DFT results

According to TASK, oxygen vacancy with incorporated hydrogen near the interface between amorphous HfO2 and the amorphous Al2O3 beneath it (depth in a-Al2O3 = 0.1 Å, relative to interface 1) (remark: one site in one model; the passivant doesn't stay bonded at the defect; the defect moves or rebonds away from this site; its depth differs with its charge; the same calculation in HSE06 missed its lab check) has an E_t − E_v (+3/+1), a-HfO2 of 3.19 eV.
According to DFT-PBEsol, the band of the Hf-O stretch of O bonded to C and Hf (mixed with the O-C stretch of CH3 bonded to O; 2 modes per cell) at the reacting site after the step Si-H* + Hf(OMe)4 → Si-Hf(OMe)3* + MeOH on H–Si(100)(2×1) with one Si–H bond per dimer atom (simulation cell of 1.2 nm²) (remark: the product may have lower forms) has an avg. bond length (stretching bonds) of 1.902 Å.
According to r²SCAN on HSE06 geometries, La on Hf's site next to Y on Hf's site in monoclinic HfO2 (P21/c) (charge -1, spin 1/2, about C1 symmetry, nucleus: Hf with 7 O at 2.01 to 2.33 Å, 2.06 Å from the atom with the most spin) (remark: this charge is never the stable one; the isotropic part lacks core polarization) has an A_iso(¹⁷⁷Hf) of -21.3 MHz and a ¹⁷⁷Hf anisotropic hyperfine parameter b (A∥ = a + 2b) of -1.05 MHz.
According to r²SCAN ΔSCF on r²SCAN+rVV10 geometries, an O atom (bonded to C and Ti, and to Rh of the surface; one of 3 alike) of intact adsorbed Ti(OMe)4 on pristine Rh(111) (surface coverage 1.01 nm⁻²) (remark: its lab check passed, but had no case like this) has an O 1s binding energy (referenced to the Fermi level, calibrated to one measured line) of 530.78 eV.
According to RPBE on r²SCAN geometries, Rh on N's site in Ta4N5 (I4/m) (the lowest of the inequivalent sites) (remark: not checked against measurements) has a defect formation energy of dissolved Rh, chemical potentials set by bulk Rh and N2 of 2.76 eV.
At the r²SCAN on HSE06 geometries level, a Sn-for-Si substitution paired with Li in an interstitial position (Sn_Si–Li_i) in α-quartz SiO2 (charge 0, spin 1/2, about C1 symmetry, nucleus: O with 1 Si at 1.60 Å, 1 Li at 1.86 Å and 1 Sn at 2.07 Å, 2.07 Å from the atom with the most spin) shows a nuclear quadrupole coupling constant of ¹⁷O of -4.48 MHz and a spin density integrated over the atom's Voronoi cell of 0.006 electrons.
According to LAK on r²SCAN geometries, an O atom (bonded to 2 Ga and 1 Zn; 3.91 Å from the defect) at interstitial H (charge +1; as a hydroxyl; nearest metals Ga at 2.4 Å, Ga at 2.4 Å, Ga at 2.7 Å, In at 3.1 Å and Ga at 3.1 Å) in amorphous In-Ga-Zn oxide (In:Ga:Zn = 1:4:1) (remark: such values missed their lab check; a learned potential made the glass) has a ¹⁷O quadrupolar coupling constant C_Q of -4.63 MHz.
According to r²SCAN+rVV10, a neutral S atom on Sb's site in InSb(110) surface without adsorbates (surface supercell of 1.80 nm²) (remark: this method missed its lab check) has a surface segregation energy from the 6th atomic layer, negative if favorable of -0.61 eV, an E(layer 2) − E(layer 6) of -0.24 eV, a segregation energy from the sixth atomic layer to the third atomic layer, negative if favourable of 0.02 eV and a segregation energy from layer 6 to layer 4, negative if favorable of -0.06 eV.
According to r²SCAN ΔSCF, an O atom (of a hydroxyl; neighbours Zn at 2.02 Å (which has 4 O), Zn at 2.10 Å (4 O), Zn at 2.10 Å (4 O); H at 0.968 Å; 0.97 Å from the defect) at an O vacancy holding two H (charge +2; as one H on metal and a hydroxyl; the missing O was bonded to 1 Ga and 3 Zn; nearest metals Ga at 1.8 Å, Zn at 1.9 Å, Zn at 2.5 Å, Ga at 3.2 Å and Zn at 3.2 Å) in amorphous GaZnO_x (Ga/Zn = 1/5) (remark: a learned potential made the glass; without the cell's charged background, about 0.2 eV higher per unit of positive charge) has an O 1s BE shift vs. mean O BE of the defect-free film of 2.13 eV.
According to HISS, interstitial O near the interface of amorphous Al2O3 on amorphous In3GaZn2O8 (2.9 Å into the amorphous Al2O3 from interface 2, bonded to 2 Al + 1 In at charge +2, bonded to 2 Al + 1 Zn at charge -2) (remark: one site in one model; a metastable level in HSE06; includes a wider rearrangement of the stack; not converged with the cell's size; its depth differs with its charge; the same calculation in HSE06 missed its lab check) has an E_t − E_v (-1/-2), a-In3GaZn2O8 of 1.22 eV.
At the BEEF-vdW on rev-vdW-DF2 geometries level, an ordered monolayer of the amine C8H19N (R-NH2 → RNH2*, R = octyl) on pristine Nb(110) (remark: this kind of calculation missed its lab check) shows a surface coverage that minimizes the energy per molecule (out of 3.72, 4.34 and 5.21) of 4.34 molecules/nm².
According to DFT-HSE06, interstitial Cu near the interface of amorphous SiO2 on amorphous InGaZnO4 (0.2 Å into the amorphous InGaZnO4 from interface 2, bonded to 4 O at charge +3, bonded to 2 O at charge +1) (remark: one site in one model; the glass itself may hold the carrier; not converged with the cell's size) has an E_t − E_v (+2/+1), a-InGaZnO4 of 2.16 eV, a (+2/+1) charge transition level below the CBM of amorphous InGaZnO4 of 0.46 eV, an E_t − E_v (+2/+1), a-SiO2 of 3.32 eV and a (+2/+1) charge transition level below the CBM of amorphous SiO2 of 4.15 eV.
According to PBEsol on HSE06 geometries, S on C's site next to S on C's site in C (Fd-3m) (charge -1, spin 1/2, about Cs symmetry, nucleus: C with 3 C at 1.50 to 1.52 Å and 1 S at 1.78 Å, 1.78 Å from the atom with the most spin, mean of 2 alike) has a ¹³C Fermi contact term a of 19.5 MHz, a dipolar ¹³C hyperfine coupling constant T (A∥ = a_iso + 2T) of 3.50 MHz and a spin density integrated over the atom's Voronoi cell of 0.037 electrons.
At the LAK ΔSCF on r²SCAN geometries level, an O atom (bonded to 3 Al at 1.70 to 1.86 Å; 2.7 Å from the defect's centre; 3.3 Å into the amorphous Al2O3 from the electrode's outer plane) at interstitial O (1.4 Å outside the electrode's outer plane) in a stack of amorphous Al2O3 capacitor with W(110) electrodes and 6.2 excess O atoms per nm² (remark: atoms' shifts narrowly missed their lab check; one small model of the interface; the stack has a lower, rebuilt form; the shift's zero is unsure by a few tenths of an eV) shows an O 1s CLS vs. the mean BE 3–5.5 Å from the metal in defect-free a-Al2O3 of -0.34 eV.
At the PBE0-D3(BJ)/SMD//B3LYP-D4 level, the aqueous cleavage of the Si-O bond of SiF3-OSiH3 (a cluster model of SiO2) by H3PO4 (3 further explicit waters, etchant at 1 mol/L, associative path) (remark: this method missed its lab check) shows a G(first intermediate, adduct) − G(separated reactants) at 25 °C of 8.7 kJ mol⁻¹.
According to DFT-r2SCAN, TiSi2 (Strukturbericht C54), (131) twin boundary, Zn on Si site (on the Si site 0.4 Å from the boundary plane, 1 solute atom per 0.73 nm², a < b < c setting) (remark: not checked against measurements) has a segregation energy from substitutional solution in the TiSi2 bulk (negative when the solute is bound) of -0.46 eV.
At the DFT-HSE06 level, interstitial H near the interface of Al2O3 on cation-terminated In0.5Ga0.5As(001) (4.4 Å into the amorphous Al2O3 from interface 1, the upper cation-terminated (001) face of In0.5Ga0.5As against Al2O3, bonded to 1 O at charge +1, bonded to 1 Al at charge -1) (remark: one site in one model; one charge is only metastable; not converged with the cell's size; its depth differs with its charge; this method missed its lab check; includes rebonding) shows a ΔQ between the relaxed geometries of charge states +1 and -1 of 14.7 amu^½ Å.
According to DFT-r2SCAN, an O atom (bonded to 3 In; 2.95 Å from the defect) at interstitial H (charge -1; as a hydroxyl; nearest metals In at 2.5 Å, In at 2.6 Å, In at 2.8 Å, In at 2.9 Å and In at 3.0 Å) in amorphous In2O3 (remark: such values missed their lab check; a learned potential made the glass; it may ionize in a larger cell; metals trap two of the electrons, and in HSE06 such forms are almost never as stable as charge +1; includes a lasting rearrangement of the glass; the sign means little, as η is near 1) has a ¹⁷O quadrupolar coupling constant C_Q of 3.58 MHz and a η_Q of 0.95.
At the rev-vdW-DF2 level, NiCl on the Ni-terminated (100) surface of δ-Ni2Si (axes b < a < c) bearing 13.4 Si atoms per nm² (A = 1.05 nm²) shows a d_min(Ni–Si), adsorbate Ni to surface Si of 2.22 Å and a Ni–Cl bond length in the adsorbate of 2.10 Å.
According to DFT-HSE06, free-standing 2H-MoSe2 monolayer with Mg at the Mo site (remark: the spin is unsure; may be a broken-symmetry spin state; such sites, shapes and spins missed their lab check) has a total spin magnetization for charge state -2 of 0.0 μ_B.
According to ωB97M-V/SMD//B3LYP-D4, the aqueous cleavage of the Si-N bond of Si(NH2)3-NH2 (a cluster model of silicon nitride) by water (4 further explicit waters, in pure water, associative path) (remark: this method missed its lab check; ωB97M-V's Si-N barriers are far below those from measured etch rates) has an effective activation Gibbs energy at 25 °C (maximum rise above the lowest preceding minimum, reactants included) of 75.7 kJ mol⁻¹ and a base-10 logarithm of the per-bond Eyring rate (s⁻¹) in neat water at 25 °C of -0.5.
At the r²SCAN+rVV10 level, the etch step (*N)SiF3 + H2S(g) → *NH + SiF3(SH)(g) (H2S breaking the last Si-N back bond; once the site has reacted with 2 HF; the site also has a dative bond) on β-Si3N4(0001) with a mixed termination of 6.0 NH2 nm⁻² and 6.0 NH nm⁻² (in-plane cell area of 1.50 nm²) (remark: other bonds change too; the reference surface relaxed to a lower form) shows a barrier ZPE correction (referenced to the adsorbed initial state) of -0.07 eV, a ΔE_ZPE of the transition state vs. separated reactants of -0.01 eV and a zero-point correction ΔE_ZPE to the energy of reaction from isolated reactants to isolated products of 0.11 eV.
At the BEEF-vdW on rescaled rev-vdW-DF2 geometries level, S diffusion toward the bulk at the Pd(111) surface (sulfur at 1.7 atoms per nm², moving from its lowest energy minimum at depths up to 2.15 Å to its lowest at depths of 2.15 to 4.3 Å) (remark: not checked against measurements; a host atom moved far off its site; the saddle leads to a state with a displaced host atom) shows an E_a (overall, without ZPE) of 1.38 eV.
At the DFT-HSE06 level, C on N's site in Si2N2O (Cmc21) (net spin 1 μB at charge 0 and 0 μB at charge -1) (remark: such barriers missed their lab check, and real ones can be far lower) shows a classical barrier for electron capture at charge state 0 (configuration-coordinate diagram) of 2.38 eV, a nonradiative electron capture barrier in the Marcus approximation, charge state 0 before capture of 2.27 eV, a classical h⁺ capture barrier (CCD curve crossing, q_initial = -1) of 0.85 eV and a non-radiative hole-capture barrier by Marcus theory, starting from charge state -1 of 0.74 eV.